First-principles data

[ωB97X-D3(BJ)] gas-phase TS for protolytic formation of InI₃ from In(CH₃)I₂ and HI with release of CH₄, singlet pathway: length of the breaking In–C bond = 2.25 angstrom, In-C Mayer bond order (breaking bond) = 0.77, length of the breaking H–I bond = 1.81 angstrom, H-I Mayer bond order (breaking bond) = 0.61, length of the developing indium–iodine bond = 2.89 angstrom, Mayer bond order of the incipient In···I bond = 0.51
[ωB97X-D3(BJ)] gas-phase ligand-exchange reaction In(C₂H₅)₂(CH₃) + Zn(C₂H₅)₂ → In(C₂H₅)₃ + Zn(C₂H₅)(CH₃): d(In–C) of the new bond in the first product = 2.16 angstrom, Mayer bond order of the new In-C bond in the first product = 0.98, partial atomic charge (Hirshfeld) on In in product 1 = 0.57 e, new Zn–C bond length in the second product = 1.94 angstrom, Mayer bond order between the newly bonded Zn and C atoms in the second product = 1.01, Hirshfeld charge on Zn in the second product = 0.48 e